Calculated properties

With RPBE, we obtain for HfC (P63/mmc) a DOS near EF (about ±0.2 eV) of 0.087 states/eV per atom.
With r²SCAN, we obtain for Cu₂OSe (P-6m2, no. 187) a DOS near EF (about ±0.2 eV) of 0.667 states/eV per atom and an average Fermi velocity of 2.714 10⁵ m/s.